First-principles data

Formula, System, Method, Remark, "Log10 of the rate constant of crossing the barrier in s⁻¹ (from the start of the path, 100 °C)", "Log10 of the rate constant of crossing the barrier in s⁻¹ (from the start of the path, 200 °C)", "Log10 of the rate constant of crossing the barrier in s⁻¹ (from the start of the path, 300 °C)", "Log10 of the rate constant of crossing the barrier in s⁻¹ (from the start of the path, 400 °C)"
"silanol-terminated SiO2(101) in the α-cristobalite structure, αOH = 4.9 OH/nm² (single silanols only)", "reaction O-V(NMe2)3* → O-V(NMe2)(NMeCH2)* + HNMe2 (hydrogen transfer between ligands; following O-H* + V(NMe2)4 → O-V(NMe2)3* + HNMe2; the grafted V is bonded to one O of the surface), lateral cell area of 1.63 nm²", transition-state theory on RPBE//r2SCAN+rVV10, not checked against measurements; the reference surface isn't in its lowest form, -9.6, -4.9, -1.9, 0.3